{"formula": "Sn2SiSe3S", "sg": "Cm", "case": "Cm order with 39% unlike pairs", "xc": "DFT-r2SCAN", "total energy minus that of the Cm configuration in which 56% of pairs are unlike [meV per atom]": 6.162}